{"formula": "4H-silicon carbide", "case": "C vacancy paired with the C vacancy (V(C)–V(C)), 4H polytype, charge +1, spin 1/2, on the hexagonal site of C and the quasi-cubic site of C, about Cs symmetry, nucleus: C with 4 Si at 1.88 to 1.89 Å, 4.69 Å from the atom with the most spin, mean of 2 alike", "xc": "PBEsol on HSE06 geometries", "isotropic ¹³C hyperfine coupling constant [MHz]": 6.67, "¹³C anisotropic hyperfine parameter b (A∥ = a + 2b) [MHz]": 1.29, "local spin population from Voronoi analysis [electrons]": 0.012}